According to DFT-r2SCAN, Cs3PbHg2F9 (P-3m1, trigonal) has a convex hull distance ΔE_hull of 0.0 meV atom⁻¹, an E_coh of 3.29 eV atom⁻¹, a density of 6.43 g/cm^3 and a formation enthalpy with spin-orbit coupling of -2.341 eV atom⁻¹. According to r²SCAN+rVV10, Dy5C2Br9 (P21/c) has a shortest C–C bond length of 1.43 Å, a distance between the nearest dysprosium and carbon atoms of 2.20 Å and a distance between the nearest dysprosium and bromine atoms of 2.71 Å. Measurements on CaFe3Si2O8(OH) (P21/c) find a refractive index of 1.9 (ilvaite, at 589 nm, mineral) and a refractive index of 1.867 (ilvaite, at 589 nm, monoclinic). At the r²SCAN+U shifted to the HSE06 gap level, CaFe3Si2O8(OH) (P2_1/c, monoclinic) shows an index of refraction along a at a wavelength of 589 nm of 1.26, a refractive index nb at 589 nm of 1.92 and a refractive index along the c axis at 589 nm of 1.93. According to r²SCAN+U, CeOF (cerium oxyfluoride) (P4/nmm, tetragonal) has a spin splitting between the valence band edges of 3.05 eV and an opposite-spin conduction band edge above the CBM of 0.44 eV.